DFT results

With GGA-PBEsol, we obtain for a fluorine-on-oxygen substitution (FO) (site 3 of 5) in titanium(IV) oxide in #5 (on 1 of 16 sublattice sites) a net spin magnetic moment per cell of 1 μ_B and a maximum atom-resolved spin moment of 0.196 μ_B.

With GGA-PBEsol, we obtain for Sb substituting for Pb in cotunnite (PbCl2) in Pnma (25% Sb) (remark: doubtful) a net spin magnetic moment per cell of 0.200 μ_B and a maximum atom-resolved spin moment of 0.070 μ_B.

With PBE+D3, we obtain for neutral interstitial fluorine (Fᵢ) in beryllium dibromide in #72 (30-atom supercell) a net spin magnetic moment per cell of 1 μ_B and a maximum atom-resolved spin moment of 0.175 μ_B.

With LDA, we obtain for a tin-on-chromium substitution (SnCr) in copper chromium disulfide in #160 (on 1 of 7 sublattice sites) a net spin magnetic moment per cell of 17 μ_B and a maximum atom-resolved spin moment of 2.730 μ_B.

Calculations on a bismuth-on-tellurium substitution (BiTe) (next to 3 Hg and 1 Zn) in Cd₂HgZnTe₄ (cadmium mercury zinc telluride) in #156 (on 1 of 16 sublattice sites) with r²SCAN (remark: doubtful: the moment doesn't fit the electron count, so bands are partly filled on this k-mesh) yield a net spin magnetic moment per cell of 0.566 μ_B and a maximum atom-resolved spin moment of 0.127 μ_B.

With GGA-PBEsol, we obtain for Si substituting for P in K4ZnP2 in R-3m (1 in 8) (remark: doubtful) a net spin magnetic moment per cell of 1 μ_B.

Calculations on a gold-on-zinc substitution (AuZn) in Mg₂ZnS₃ (magnesium zinc sulfide) in #71 (on 1 of 5 sublattice sites) with revPBE+D3 (remark: doubtful) yield a net spin magnetic moment per cell of 0.000 μ_B and a maximum atom-resolved spin moment of 0.000 μ_B.

Calculations on a neutral silicon monovacancy (VSi) (site 1 of 2) in SnSi₅C₆ in #157 (36-atom supercell) with GGA-PBE (remark: doubtful: the moment doesn't fit the electron count, so bands are partly filled on this k-mesh) yield a net spin magnetic moment per cell of 1.778 μ_B and a maximum atom-resolved spin moment of 0.346 μ_B.